Simulation summary

When wurtzite Zn0.67Mg0.33O alloyed with Be at 4.17% of the cation sites (zero pressure, single Zn30Mg16Be2O48 SQS realization, uniform (no nucleation or domain walls) switching through the layered hexagonal structure) is calculated with PBEsol (remark: not checked against measurements), the polarization switching barrier is 69.8 meV per formula unit, the relative energy of the reversed state (initial state = 0, dopants not redistributed) is -1.1 meV per formula unit and the half the switched polarization along c is 83.7 μC/cm2.

When Si on Ga's site at the Sb core of the 90° Shockley partial in GaSb (F-43m) (Burgers vector 1/6⟨112⟩, line along ⟨110⟩, glide plane (111), core structure: glide set, with the double-period reconstruction, one defect per 17.3 Å of line) is calculated with dielectric-dependent r2SCAN hybrid on r2SCAN geometries (remark: the same calculation in r2SCAN missed its lab check in Si; the core shifts or is rebuilt, so it depends on the defects' spacing; includes the potential of a charged line, which depends on the cell; an electronic state is unsure), the defect–dislocation binding energy at midgap E_F, q = -1 at the core and q = +1 in the bulk, positive for attraction is 0.39 eV.

When an O atom (bonded to 2 Ga and 1 Zn; 3.70 Å from the defect) at an O vacancy (charge 0; the missing O was bonded to 3 Ga; nearest metals Ga at 1.6 Å, Ga at 1.7 Å, Zn at 3.4 Å, Zn at 3.4 Å and Ga at 3.5 Å) in amorphous Ga-Zn oxide (Ga:Zn = 2:1) is calculated with LAK on r2SCAN geometries (remark: such values missed their lab check; a learned potential made the glass; includes a lasting rearrangement of the glass), the ¹⁷O C_Q is 5.50 MHz.

When an Al vacancy near the interface of pseudomorphic Al0.25Ga0.75N on GaN(0001) (6.1 Å into the Al0.25Ga0.75N from interface 2, the N face, (000-1), of GaN against Al0.25Ga0.75N, at a site bonded to 4 N) is calculated with HSE06 (remark: one site in one model; a metastable level; the defect moves or rebonds away from this site; this method missed its lab check), the E_t − E_v (+3/+2), GaN is 0.92 eV, the trap level (+3/+2) below E_C of GaN is 2.29 eV, the E_t − E_v (+3/+2), Al0.25Ga0.75N is 1.19 eV and the trap level (+3/+2) below E_C of Al0.25Ga0.75N is 2.53 eV.

We ran LAK on r2SCAN geometries on an O atom (bonded to 4 In at 2.14 to 2.29 Å) (the lower in coupling of 2 such) in a-In2O3 (defect-free quenched configuration #5) (remark: such values missed their lab check; a learned potential made the glass) and found that its ¹⁷O C_Q is -0.60 MHz.

We ran HSE06 on an O vacancy with 2 N in place of 2 O beside it near the interface of orthorhombic Hf0.5Zr0.5O2(100) on amorphous SiO2 (at a depth of 0.7 Å in orthorhombic Hf0.5Zr0.5O2, measured from interface 1) (remark: one site in one model; a lower state of another sort isn't counted; involves a charge at which two N have bonded as N2 or its anion; the defect moves or rebonds away from this site; includes a wider rearrangement of the stack; not checked against measurements) and found that its passivation reaction energy (negative if exothermic) exchanging atoms with N2 molecules and O2 molecules (Fermi level at mid-gap of orthorhombic Hf0.5Zr0.5O2) is 6.32 eV.

When a surface O atom (bonded to 2 H; accepting an H bond from O, donating an H bond to F; 0.2 Å below the adsorbate-free surface's top heavy atom) beside reacted HF (split into F (on Ga) and H2O (with OH from the slab, with no bond to the surface)) on hydroxylated β-Ga2O3(010), with 5.8 terminal OH and 5.8 bridging OH per nm² (coverage 0.73 per nm²) is calculated with r2SCAN+rVV10 (remark: other products may be lower), the distance from O to its nearest bonded H neighbour is 0.96 angstrom, the longest O–H bond is 0.99 angstrom, the acceptor···H separation in the H bond accepted from O–H is 1.86 angstrom and the d(H···F) of the donated H-bond is 1.77 angstrom.

When rutile GeO2:H (P42/mnm) with H_O on 1.04% of O sites, 7.5×10²⁰ cm⁻³ (periodic charge-neutral doping, pristine r2SCAN lattice constants, SOC not included) is calculated with TASK on r2SCAN geometries (remark: the same calculation in HSE06 missed its lab check; the Fermi level is uncertain), the E_F − E_VBM is 4.085 eV and the blue shift of the absorption edge is 0.864 eV.

When a beryllium dopant on a carbon site in 4H-silicon carbide (4H polytype, charge -1, spin 1/2, on the quasi-cubic site of C, about Cs symmetry, nucleus: Si with 3 C at 1.88 to 1.92 Å and 1 Be at 2.02 Å, 2.02 Å from the atom with the most spin, mean of 2 alike) is calculated with DD-PBE0 on HSE06 geometries, the N↑ − N↓ in the atom's Voronoi cell is 0.154 electrons.

When a heterobilayer of SnSSe over SnSe2, stacked AbC AcB, with atomic planes Se, Sn, S from the bottom up in the upper layer (site order bottom to top, uppercase = anion, coherently strained layers) is calculated with r2SCAN+rVV10 (remark: not checked against measurements), the d_int (distance between the layers' facing atomic planes) is 3.136 angstrom, the electrostatic potential of the top vacuum region relative to the bottom one is -291.7 mV, the frequency of the shearing vibration between rigid layers is 16.6 cm^-1, the rigid-layer breathing mode frequency is 27.3 cm^-1 and the transferred electron density Δn (bottom layer → top layer) is -0.16 ×10¹² cm⁻².

When dissociation of adsorbed Si2H6 into 2 adsorbed SiH3 on the Si-terminated NbSi2(10-12) surface precovered with 13.7 Si per nm² (supercell area of 1.53 nm²) is calculated with harmonic transition-state theory on r2SCAN+rVV10//rev-vdW-DF2 (remark: the same calculation in rev-vdW-DF2 missed its lab check on clean surfaces' barriers; the layer has a lower arrangement that the search missed), the log10 of the rate constant of the forward reaction in s⁻¹ at 200 °C is 2.3, the log10 of the rate constant of the forward reaction in s⁻¹ at 300 °C is 3.9, the log10 of the rate constant of the forward reaction in s⁻¹ at 400 °C is 5.1, the log10 of the reverse reaction rate per site in s⁻¹ at unit coverages and 300 °C is -6.5 and the log10 of the reaction probability per gas-surface collision at 300 °C is -7.7.

We ran LAK on r2SCAN geometries on an In atom (bonded to 6 O at 2.10 to 2.33 Å) in amorphous oxide with a metal composition of In:Ga:Zn = 3:1:1 (defect-free quenched configuration #8) (remark: such values missed their lab check, which had only other elements; a learned potential made the glass; the sign means little, as η is near 1) and found that its ¹¹⁵In nuclear quadrupole coupling constant (C_Q) is -229 MHz.

We ran HSE06 on r2SCAN geometries on an O atom (bonded to 2 In and 2 Zn; 2.75 Å from the defect) at an O vacancy (charge 0; the missing O was bonded to 3 In and 2 Zn; nearest metals Zn at 1.6 Å, In at 1.9 Å, In at 2.4 Å, Zn at 2.4 Å and In at 2.7 Å) in amorphous In-Zn mixed oxide with a molar In-to-Zn ratio of 1:2 (remark: such values missed their lab check; a learned potential made the glass; includes a lasting rearrangement of the glass) and found that its ¹⁷O C_Q is 1.68 MHz.

We ran HSE06 on r2SCAN geometries on an O atom (bonded to 4 In; 3.87 Å from the defect) at interstitial H (charge +1; as a hydroxyl; nearest metals Zn at 2.4 Å, In at 2.6 Å, In at 2.7 Å, In at 3.0 Å and In at 3.1 Å) in amorphous In-Zn mixed oxide with a molar In-to-Zn ratio of 5:1 (remark: such values missed their lab check; a learned potential made the glass) and found that its ¹⁷O C_Q is 3.15 MHz.

We ran PBEsol on the band of the symmetric N-H stretch of weakly hydrogen-bonded NH2 bonded to Hf and Si (mixed with the symmetric N-H stretch of weakly hydrogen-bonded NH2 bonded to Si; one mode per cell) at the reacting site after the step N-H* + HfCl4 → N-HfCl3* + HCl on amorphous Si3N4 slab bearing 4.3 NH2 and 4.3 NH per square nanometer of surface (1.2 nm² surface cell) (remark: not checked against measurements; one small patch, and a learned potential made the glass; the product may have lower forms; rough, from few k-points) and found that its total in-plane IR intensity per cell (both components added) is 84 km/mol.

We ran r2SCAN ΔSCF on r2SCAN+rVV10 geometries on an O atom (bonded to Mo) of intact adsorbed MoOCl4 on adsorbate-free Rh(111) (adsorption density 1.01 nm⁻²) (remark: not checked against measurements; at best metastable, as a reacted form is lower; a charge-transfer final state, so the main line may lie higher) and found that its O 1s binding energy shift relative to O bonded to Mo in gas-phase MoOCl4 (work function of the adsorbate-free surface added) is -3.99 eV and its O 1s BE shift due to final-state effects, referenced to O bound to Mo in MoOCl4 vapor (WF of the adsorbate-free surface added to the BE) is -2.67 eV.

We ran PBE0-D3(BJ) on r2SCAN+rVV10 geometries on the reaction W-O + H2S → W-SH + H-O of one molecule with one W-O bond in WO3 (amorphous) (at one 1.7 Å bond picked for a low product, with the attacked W bonded to 4 O, and the leaving O to 1 W) (remark: the same calculation in r2SCAN+rVV10 missed its lab check on reaction energies; a learned potential made the glass; its cells are open ones, with large voids; the search is unsure in glasses with a metal; the attacked bond doesn't fully break) and found that its reaction energy ΔE referenced to the isolated molecule and the bare glass, negative if favorable is -0.96 eV.

When an O atom (neighbours Ga at 1.83 Å (which has 4 O), Ga at 1.87 Å (4 O), Ga at 1.87 Å (4 O)) in amorphous In-Ga mixed oxide with a molar In-to-Ga ratio of 1:5 (pristine structure from quench run 8, 1 eV line broadening, absolute energy scale set by the measured peak of ZnO) is calculated with r2SCAN with half a core hole (remark: such values missed their lab check; a learned potential made the glass), the rising-edge energy at 0.25 Mb in the O K-edge absorption spectrum is 533.09 eV, the O K-edge absorption centroid position in the 528–548 eV window is 539.54 eV and the energy of the absorption maximum in the single-peaked O K-edge spectrum is 538.3 eV.

We ran r2SCAN+rVV10//rev-vdW-DF2 on the reaction MoCp2Cl2* → Mo(cyclo[CCHCHCHCH])CpCl2* + H* on Mo(110) precovered with 11.4 Si per nm² (1.75 nm² cell) (remark: the same calculation in rev-vdW-DF2 missed its lab check on clean surfaces' barriers; the surface itself rearranges; it binds differently on the clean surface) and found that its difference in gas-referenced transition-state energy between the covered and clean surfaces (covered − clean) is 2.61 eV.

We ran r2SCAN+rVV10 on the α-PbO2-type polymorph of TiO2 with 1 Pb-for-Ti and 2 F-for-O substitutions in 16 f.u. (space group P1, fully optimized lattice, most stable atomic arrangement found) (remark: not checked against measurements; the α-PbO2-type cell is partly reconstructed; the α-PbO2-type cell's phonons weren't tested) and found that its shortest crystallographic axis length is 4.597 angstrom, its intermediate unit-cell dimension is 4.988 angstrom, its maximum cell edge length, max(a, b, c) is 5.546 angstrom, its formula-unit volume is 31.78 Å3 and its maximum atomic offset with respect to the ideal structure is 0.55 angstrom.

We ran LAK on r2SCAN geometries on crystalline InAlP2 (P-4m2) with 3.4×10²⁰ cm⁻³ of Cd impurities at 3.12% In-site occupancy (long-range-ordered alloy, regularly spaced neutral dopants, constrained to the pristine r2SCAN cell, no SO coupling) (remark: the same calculation in HSE06 missed its lab check) and found that its optical effective mass of the undoped host at the same hole concentration in the rigid-band approximation is 0.636 m0 and its unscreened plasmon energy of the undoped host at matched hole density in the rigid-band approximation (RBA) is 0.859 eV.

We ran PBEsol on HSE06 geometries on Y on Al's site next to Zn on Al's site in wurtzite AlN (P63mc) (charge +1, spin 1, about C1 symmetry, nucleus: Al with 4 N at 1.87 to 1.91 Å, 4.61 Å from the atom with the most spin) (remark: the isotropic part lacks core polarization) and found that its a_iso(²⁷Al) is -7.47 MHz and its ²⁷Al anisotropic hyperfine constant b (A∥ = a + 2b) is 0.33 MHz.

We ran PBE0-D3(BJ)/SMD//B3LYP-D4 on HF-induced splitting of Si(OH)F2-OSiH3 (SiO2 model cluster) at its Si–O bond under aqueous conditions (no additional explicit waters, 1 M etchant, associative pathway) (remark: this method missed its lab check) and found that its ΔG‡ at 25 °C (maximum rise in G from the reactants or any prior minimum) is 96.0 kJ/mol and its log10 k (Eyring, per bond, k in s⁻¹, 25 °C, 1 M etchant) is -4.0.

We ran r2SCAN on an O atom (neighbours Ga at 1.86 Å (which has 4 O), In at 2.07 Å (5 O), In at 2.08 Å (6 O); 2.48 Å from the defect) at interstitial H (charge -1; as H on metal; nearest metals In at 1.7 Å, Ga at 2.6 Å, In at 2.7 Å, Ga at 2.8 Å and Zn at 2.8 Å) in amorphous oxide with a metal composition of In:Ga:Zn = 1:4:1 (remark: not checked against measurements; a learned potential made the glass; usually not the lowest form at this charge; without the cell's charged background, about 0.2 eV higher per unit of positive charge; with the core hole its sign may differ) and found that its O 1s binding energy shift in the initial-state approximation, relative to the O mean in the pristine film is -0.18 eV and its ΔE_B(O 1s, initial state) with respect to the same site in the defect-free cell is -0.93 eV.